Computed values

According to PET-OMAD-S (machine-learned potential), BAl₅N₅P (space group P3m1, trigonal) has a lowest optical phonon at the zone centre (negative if imaginary) of 95.22 cm⁻¹. At the r2SCAN level, Ta₃CB₂ (space group Amm2, orthorhombic) shows a volume of 12.0 Å³/atom. At the PBEsol level, PdPtSi (space group P6̄2m, hexagonal) (biaxially strained by -1.5% in the (0001) plane) shows a calculated band gap of 0.00 eV. According to EAM (force field), NiFe₇ (space group P4/mmm, tetragonal) (+4.5% shear deformation between [110] and [001]) has an energy relative to the unstrained cell of 9.936 meV/atom and a shear stress of 5.959 GPa. According to PBEsol, TaSrNO₂ (space group Ama2, orthorhombic) has an energy relative to the C2/m structure of -20.18 meV/atom. According to SevenNet-0 (machine-learned potential), D022 niobium trialuminide (ε = +3.6% along [001], all other strain components zero) has an energy relative to the unstrained cell of 10.70 meV/atom and a uniaxial stress, positive in tension of 5.772 GPa. According to AM05, CuZn2O3 (space group P3m1) has a density of states within about 0.4 eV of the Fermi level of 0.445 states/eV per atom. According to PBE, ordered Si₀.₅Ge₀.₅ (space group P6̄m2, hexagonal) (biaxially strained by +2.4% in the (101̄0) plane) has a lowest optical phonon at the zone centre (negative if imaginary) of 54.27 cm⁻¹. At the SCAN level, zirconium mononitride (ZrN) (space group P6₃/mmc, hexagonal) shows a density of states within about 0.2 eV of the Fermi level of 0.264 states/eV per atom. At the PBE level, thortveitite-type indium digermanate (at p = 7.5 GPa) shows a longest distance from In to its first shell of neighbours of 2.212 Å and a change in volume of -5.297 %. At the PBE level, a nanosheet of ordered ReS₀.₅Se₁.₅ shows a formation energy of -0.25 eV/atom. According to PBEsol, SnV₃ (space group P6₃/mmc, hexagonal) (at the lattice parameters of Ti₃Sn) has a mean distance to the nearest neighbour of 2.608 Å and a mean distance from the V site to its 12 nearest neighbours of 2.885 Å. According to PBE0@PBE, cubic LaAlO3 (space group Pm-3m) (-3% uniaxial strain along [110]) has a calculated band gap of 5.56 eV. When unstrained LaAlO3 (amorphous) is measured, the band gap is 5.6 eV. According to PBEsol, WTiO₅ (space group Pmn2₁, orthorhombic) (biaxially strained by -0.5% in the (001) plane) has an energy relative to the unstrained cell of 0.752 meV/atom and a mean in-plane stress, positive in tension of -1.569 GPa. At the r2SCAN+rVV10 level, Nb4TaVC2N4 (space group Cm) (+2% uniaxial strain along [100]) shows a density of states within about 0.4 eV of the Fermi level of 0.479 states/eV per atom. At the PBE level, ordered Zr₀.₅Hf₀.₅O₂ (space group Cmmm, orthorhombic) shows a formation energy of -3.48 eV/atom.